First-principles data

formula & system & method & remark & log10 of the pseudo-first-order Eyring rate constant per bond in s⁻¹ at 80 °C and 1 mol/L etchant \\
\hline
aqueous oxidation of the Si-Si bond of SiH2(OH)-SiH2CH3 (a cluster model of carbon-doped silicon) by H2O2 & stepwise oxidation mechanism, 3 additional explicit waters, etchant concentration 1 mol/L & DLPNO-CCSD(T)/CBS//B3LYP-D4 plus ωB97M-V/SMD solvation & this method missed its lab check; the change with temperature is unreliable & -5.8 \\